- Zn3Rh2Li in Cmmm, no. 65: r2SCAN crystal density 8.45 g/cc, formation energy with respect to competing phases 13 meV per atom, cohesive energy (E_coh) 3.27 eV per atom, density of states at the Fermi energy 0.25 per eV per atom
- Tb2MgGa2 in P4/mbm: r2SCAN crystal density 6.83 g/cc, formation energy with respect to competing phases 19 meV per atom, density of states at the Fermi energy 0.62 per eV per atom
- OsY2C2 in Pnma, no. 62: r2SCAN+rVV10 crystal density 8.11 g/cc, formation energy with respect to competing phases -25 meV per atom, cohesive energy (E_coh) 7.04 eV per atom, density of states at the Fermi energy 0.47 per eV per atom
- Ta2AlO6 in Cmmm, no. 65, no spin: r2SCAN crystal density 8.35 g/cc, cohesive energy (E_coh) 7.12 eV per atom